Calculated properties

## HCN (prussic acid) (space group Imm2, #44)
the Bethe-Salpeter equation for an X-ray absorption spectrum (on r²SCAN's bands) results
X-ray absorption cross section at the first maximum of the nitrogen K edge from the Bethe–Salpeter equation: 10.508 Mb

## (NF₄)(BF₄) (perfluoroammonium tetrafluoroborate) (space group P4̄3m, #215)
the Bethe-Salpeter equation for an X-ray absorption spectrum (on r²SCAN's bands) results
X-ray absorption cross section at the first maximum of the nitrogen K edge from the Bethe–Salpeter equation: 29.945 Mb